First-principles data

formula	space group	system	method	remark	result	experiment
WC-type NbN	P-6m2	at p = 7.5 GPa	HSE	-	density of states within about 0.2 eV of the Fermi level 0.026 states/eV per atom	-
intermetallic Sr4ZnIn	P4/mmm	-	mBEEF	-	density of states within about 0.2 eV of the Fermi level 0.790 states/eV per atom	-
ordered Zr0.5Ti0.5CoCuIn	P-4m2	-0.8% equibiaxial strain in (110)	r²SCAN	-	density of states within about 0.2 eV of the Fermi level 0.876 states/eV per atom; energy relative to the unstrained cell 1.030 meV/atom; mean in-plane stress, positive in tension -1.319 GPa	-
CsCl-type FeV	-	-3% equibiaxial strain in (001)	r2SCAN+SOC	doubtful	density of states within about 0.2 eV of the Fermi level 0.909 states/eV per atom; largest spin moment on one atom 2.173 μB; largest orbital moment on one atom, in size 0.037 μB	unstrained FeV (Pm-3m): ordered moment = 0.91 μB (for Fe, ordered alloy, average Fe moment)
CaZn4Si3 (calcium zinc silicide)	P4/mmm	-	LDA (VWN)	-	density of states within about 0.2 eV of the Fermi level 0.216 states/eV per atom	-
V4ZnCuC2 (vanadium zinc copper carbide)	P-6m2	-	WC	-	density of states within about 0.2 eV of the Fermi level 0.737 states/eV per atom	-
Sc2Ni2Si (scandium nickel silicide)	Immm	-2.25% equibiaxial strain in (001)	HSE12s	-	density of states within about 0.2 eV of the Fermi level 0.543 states/eV per atom; energy relative to the unstrained cell 12.62 meV/atom; mean in-plane stress, positive in tension -5.715 GPa	-
Cu2CdPbS2Se2	Fmm2	-	GGA-PBEsol	-	density of states within about 0.2 eV of the Fermi level 0.272 states/eV per atom; shear modulus (Hill average) 18.71 GPa; Young's modulus (Hill average) 51.08 GPa; Poisson's ratio (Hill average) 0.365; longitudinal speed of sound in a polycrystal 3.829 km/s; transverse speed of sound in a polycrystal 1.764 km/s	-
intermetallic V5Co	P4/mmm	-	PBEsol+SOC	-	density of states within about 0.2 eV of the Fermi level 1.120 states/eV per atom	-
intermetallic YAu5	P-62m	-	OFR2	doubtful: the average over energy may be far from the value at the Fermi level itself, and can even change the other way	density of states within about 0.2 eV of the Fermi level 0.443 states/eV per atom	-
CoV2S6 (cobalt vanadium sulfide)	C2/m	at the lattice parameters of MnV2S6	r2SCAN+D3(BJ)	-	density of states within about 0.2 eV of the Fermi level 0.410 states/eV per atom; spin polarisation near the Fermi level 89.39 %; largest spin moment on one atom 0.706 μB	-
L12 NbZn3	-	-	GGA-PBEsol	-	density of states within about 0.2 eV of the Fermi level 0.342 states/eV per atom; mean Fermi velocity 5.520 10⁵ m/s	-
ZrNbAs	I4/mmm	+1.6% biaxial strain in the (001) plane	AM05	-	density of states within about 0.2 eV of the Fermi level 0.530 states/eV per atom	-
intermetallic ZrIrCuIn	F-43m	-	optB86b-vdW	-	density of states within about 0.2 eV of the Fermi level 0.722 states/eV per atom; mean Fermi velocity 3.652 10⁵ m/s	-
intermetallic Ti2CuAl	Amm2	-	GGA-PBEsol	-	density of states within about 0.2 eV of the Fermi level 1.223 states/eV per atom; mean Fermi velocity 1.906 10⁵ m/s; shear modulus (Hill average) 56.06 GPa; Young's modulus (Hill average) 146.5 GPa; Drude plasma energy (mean over directions) 3.154 eV; resistivity times mean free path, ρλ (mean over directions) 12.34 10⁻¹⁶ Ω m²	-
Sb3Se2	R-3m	-	LDA	-	density of states within about 0.2 eV of the Fermi level 0.620 states/eV per atom	-
ScRhAu2	P4/mmm	-	GGA-PBEsol	-	density of states within about 0.2 eV of the Fermi level 0.167 states/eV per atom; Drude plasma energy (mean over directions) 2.783 eV; Drude plasma energy (in the basal plane) 2.912 eV; Drude plasma energy (along c) 2.506 eV; resistivity times mean free path, ρλ (mean over directions) 36.75 10⁻¹⁶ Ω m²; resistivity times mean free path, ρλ (in the basal plane) 31.39 10⁻¹⁶ Ω m²	-
Ta2NbC2Si	I4mm	on the lattice of Ta2VC2Si	r2SCAN+SOC	-	density of states within about 0.2 eV of the Fermi level 0.208 states/eV per atom	-
HfCo2B2 (hafnium cobalt boride)	I4/mmm	-	GGA-PBEsol	-	density of states within about 0.2 eV of the Fermi level 0.387 states/eV per atom; shear modulus (Hill average) 179.1 GPa; Young's modulus (Hill average) 439.2 GPa; elastic constant C11 454.4 GPa; elastic constant C12 188.2 GPa; elastic constant C13 171.0 GPa	-
Na2Cu2HfTe4 (sodium copper hafnium telluride)	C2/m	-	GGA-PBEsol	-	density of states within about 0.2 eV of the Fermi level 0.117 states/eV per atom; shear modulus (Hill average) 13.16 GPa; Young's modulus (Hill average) 35.21 GPa; Poisson's ratio (Hill average) 0.338; longitudinal speed of sound in a polycrystal 2.893 km/s; transverse speed of sound in a polycrystal 1.432 km/s	-
ScHf2Ir3	P4/mmm	-	LDA	-	density of states within about 0.2 eV of the Fermi level 0.593 states/eV per atom	-
CoGe (cobalt germanide)	Pnma	-	r2SCAN+rVV10+SOC	-	density of states within about 0.2 eV of the Fermi level 0.750 states/eV per atom	-
intermetallic HfNbPd4	Pmmm	at the lattice parameters of TaNbPd4	r²SCAN	-	density of states within about 0.2 eV of the Fermi level 0.593 states/eV per atom; Drude plasma energy (mean over directions) 5.294 eV; resistivity times mean free path, ρλ (mean over directions) 9.745 10⁻¹⁶ Ω m²	-
intermetallic LaPd4Zn	Cmmm	-	LDA (VWN)	-	density of states within about 0.2 eV of the Fermi level 0.383 states/eV per atom	-